glassy InGaZnO4, O atom (bonded to 1 In and 3 Zn at 1.85 to 2.24 Å), defect-free, quenched sample 4
functional: r2SCAN with semicore states
remark: such values missed their lab check; a learned potential made the glass
quadrupole coupling C_Q of ¹⁷O: 3.17 MHz

aqueous [MoOF3(HF)(H2O)], distorted octahedral, doublet
functional: ωB97M-V/SMD//B3LYP-D4 with no outer waters
spin population on Mo: 0.94